Task: estimate the PBEsol on r2SCAN+rVV10 geometries result for (Ba, Zr) co-substituted perovskite SrTiO<sub>3</sub> (2 Ba on Sr sites and 2 Zr on Ti sites per 8 formula units) (one SQS realization, cell and ions fully relaxed at 0 GPa, Cc, axes a<sub>pc</sub> ≤ b<sub>pc</sub> ≤ c<sub>pc</sub>) (remark: not checked against measurements).
Answer: mean Born effective charge of O along a -3.02 e, mean Born effective charge of O along b -3.02 e and mean Born effective charge of O along c -2.85 e